1. Sn at an Zr site in a-Ru₅₀Zr₅₀, mean value over the sites sampled: r2SCAN (remark: a learned potential made the glass) Bader charge of Sn 0.00 e, Bader volume of Sn 20.5 Å³, local magnetic moment of Sn 0 Bohr magnetons, d_min(Sn–X), X = any neighbouring atom 2.72 Å